According to LAK + Landauer transport, the TaN (325̄2) twin boundary (WC type) (remark: the same calculation in r2SCAN missed its lab check on pure metals' clean boundaries; sensitive to the cell, as the crystal has few channels) has a specific resistance of 39.3 fΩ m², an average probability of electron reflection of 52.1 % and a G/A (Landauer) of 0.01326 ×10¹⁵ S/m².
According to LAK + Landauer transport, the fcc Ag(111) / bcc W(110) junction (stack given from the bottom up, 14/15 in-plane cell matching, maximum strain 1.6%, parallel close-packed rows) (remark: the same calculation in r2SCAN missed its lab check; an idealized interface) has a specific resistance of 4.19 fΩ m², an average electron reflection coefficient, incident from the bottom Ag of 78.9 %, a mean electron reflectivity seen from the upper W of 74.6 % and a G/A (Landauer) of 0.1831 ×10¹⁵ S/m².
At the LAK + Landauer transport level, the (21-34) twin boundary in hcp Hf (remark: the same calculation in r2SCAN missed its lab check) shows a specific resistance of 2.08 fΩ m², an average probability of electron reflection of 52.2 % and a G/A (Landauer) of 0.2511 ×10¹⁵ S/m².
At the PBEsol + Landauer transport level, fcc-Rh(111)/rs-TaN(111)/fcc-Rh(111) with an N-terminated, 7-atomic-layer TaN film (bottom/middle/top, surface cell ratio 4:3:4, ε_max = 0.1%, in-plane rotation of close-packed rows between adjacent crystals 30° (lower interface), 30° (upper interface), leads co-oriented) (remark: the same calculation in r2SCAN missed its lab check on sharp joins of pure metals; an idealized interface; a layer is distorted or partly rebuilt) shows a specific resistance of 15.7 fΩ m², an average probability of electron reflection of 97.2 % and a G/A (Landauer) of 0.06188 ×10¹⁵ S/m².